Calculated properties

Crystal	Space group	Case	Method	Surface energy per unit area [J m-2]
Ba5AuSb3	P63/mcm	(30-34) surface	r2SCAN meta-GGA	0.51